First-principles data

Formula  Case  Functional  r_min(Ru–Cu) measured from the solute [Å]  Bader charge of solute Ru [e]  Hirshfeld magnetic moment of the ruthenium solute [μB]  Ru solute Voronoi volume [Å^3]
grain-boundary Ru in fcc Cu (Σ9 asymmetric tilt, planes (111)/(-1-15), axis [1-10])  ground-state solute position, one solute per 1.00 nm² of boundary  r2SCAN meta-GGA  2.54  -0.23  0.00  12.8